DFT results

formula  space group  system  method  result
Zr3S2Se4  R3  +1% strain applied along the [0001] axis  rVV10  strain energy per atom 0.306 meV per atom; uniaxial stress (+ tensile, − compressive) 0.387 GPa
K2PbSe2O8  R-3m  -0.8% (11-20) biaxial strain  DFT-PBEsol  strain energy per atom 0.449 meV per atom; direction-averaged in-plane stress σ_ip (positive for tension) -0.600 GPa
CrB-type YSi  Cmcm  -0.8% uniaxial strain along [100]  PET-OMat-S (machine-learned potential)  strain energy per atom 0.485 meV per atom; uniaxial stress (+ tensile, − compressive) -0.887 GPa
Al4SiGe3P4  Cm  -2% (001) biaxial strain  DFT-PBEsol  strain energy per atom 9.343 meV per atom; direction-averaged in-plane stress σ_ip (positive for tension) -3.623 GPa
yttrium scandium indium nitride (YSc2In2N5)  Cm  +1.5% (001) biaxial strain  DFT (r2SCAN)  strain energy per atom 6.143 meV per atom; direction-averaged in-plane stress σ_ip (positive for tension) 5.047 GPa
dehydroxylated pyrophyllite (Al2Si4O11)  P-1  -0.75% strain applied along the [010] axis  SevenNet-l3i5+D3(BJ) (machine-learned potential)  strain energy per atom 0.344 meV per atom; uniaxial stress (+ tensile, − compressive) -1.117 GPa
Sc2O2S (scandium oxysulfide)  P-3m1  +1.5% (0001) biaxial strain  WC  strain energy per atom 4.805 meV per atom; direction-averaged in-plane stress σ_ip (positive for tension) 3.810 GPa
Hg4Se3Te  R3m  +2.4% (11-20) biaxial strain  DFT (r2SCAN)  strain energy per atom 7.531 meV per atom; direction-averaged in-plane stress σ_ip (positive for tension) 1.647 GPa